DFT results

According to rev-vdW-DF2, the reaction Mo(CH3C(CH2)(CH3)N)((CH3)3CN)(N(CH3)2)2* → Mo((CH3)3CN)(N(CH3)2)2* + CH3C(CH2)(CH3)N* on Si-terminated Mo5Si3(110) has a transition-state Mo–N bond length for the bond being broken of 2.93 Å, an absolute value of the transition-state imaginary frequency, frozen slab of 150 cm^-1, a net Bader charge of the adsorbate at the transition state of -1.90 e and a ZPVE correction to the forward barrier height of -0.07 eV.

According to rev-vdW-DF2, the reaction Mo((CH3)3CN)2Cl2* → Mo((CH3)3CN)Cl2* + (CH3)3CN* on Mo(110) precovered with 3.4 C2H5 per nm² (1.75 nm² of surface per periodic cell) has a transition-state Mo–N bond length for the bond being broken of 2.98 Å, an absolute value of the transition-state imaginary frequency, frozen slab of 45 cm^-1, a net Bader charge of the adsorbate at the transition state of -2.36 e and a ZPVE correction to the forward barrier height of -0.01 eV.